{"formula": "La2TiFeO6", "sg": "P4/mmm", "case": "at 5 GPa", "xc": "rVV10", "total density of states (TDOS) at EF [states/eV per atom]": 0.258, "spin polarisation in the vicinity of the Fermi level [%]": -69.03}
{"formula": "CsRbFe4As4", "sg": "#65", "xc": "PBE", "total density of states (TDOS) at EF [states/eV per atom]": 0.873, "spin polarisation in the vicinity of the Fermi level [%]": -71.90, "highest spin moment of any atom [Bohr magnetons]": 0.948}
{"formula": "Cu", "case": "+2% uniaxial deformation along [111]", "xc": "r2SCAN", "total density of states (TDOS) at EF [states/eV per atom]": 0.286, "average Fermi velocity [10⁵ m/s]": 11.51, "elastic strain energy [meV/atom]": 2.990, "uniaxial stress σ (positive in tension) [GPa]": 4.148}
{"formula": "Sn2ZrTe3S2Se", "sg": "P3m1", "xc": "LDA", "total density of states (TDOS) at EF [states/eV per atom]": 0.313}
{"formula": "InAlC", "sg": "#216", "xc": "optB88-vdW", "total density of states (TDOS) at EF [states/eV per atom]": 0.297}
{"formula": "Ta3Ir3Ge2Si", "sg": "#174", "xc": "PBE", "total density of states (TDOS) at EF [states/eV per atom]": 0.882}
{"formula": "HfTiN2", "sg": "#59", "case": "at 3 GPa", "xc": "PBE", "total density of states (TDOS) at EF [states/eV per atom]": 0.296}
{"formula": "MnCuF4", "sg": "#65", "xc": "PBEsol", "total density of states (TDOS) at EF [states/eV per atom]": 0.464, "spin polarisation in the vicinity of the Fermi level [%]": 100, "highest spin moment of any atom [Bohr magnetons]": 4.166}
{"formula": "HfFeSe", "sg": "#216", "case": "+1.2% uniaxial deformation along [111]", "xc": "PBE", "total density of states (TDOS) at EF [states/eV per atom]": 0.155, "average Fermi velocity [10⁵ m/s]": 2.130, "elastic strain energy [meV/atom]": 1.209, "uniaxial stress σ (positive in tension) [GPa]": 1.833}
{"formula": "L12 AuCu3", "sg": "#221", "xc": "PBE", "remark": "doubtful", "total density of states (TDOS) at EF [states/eV per atom]": 0.328, "average Fermi velocity [10⁵ m/s]": 8.317}
{"formula": "rocksalt LuSe", "sg": "#225", "xc": "LDA", "total density of states (TDOS) at EF [states/eV per atom]": 0.455, "average Fermi velocity [10⁵ m/s]": 8.982}
{"formula": "ZrN", "sg": "#194", "xc": "PBEsol", "total density of states (TDOS) at EF [states/eV per atom]": 0.355}